Computed values

1. Mo2N(101) on top of SnTe(110): r2SCAN+rVV10 shortest distance across 2.62 Å, interface dipole -1.09 eV
2. hexagonal BN(0001) on top of Ca2Sn(101): r2SCAN+rVV10 work of separation 0.365 J/m², shortest distance across 2.93 Å, interface dipole -0.932 eV
3. YCo5(11-21) on top of HfB2(10-11): r2SCAN+rVV10 work of separation 4.02 J/m², shortest distance across 2.02 Å, contact potential -0.171 eV
4. Ba3MgNb2O9(10-12) on top of InP(100), lattice match 2: r2SCAN+rVV10 work of separation 0.944 J/m², shortest distance across 2.23 Å, interface dipole -1.05 eV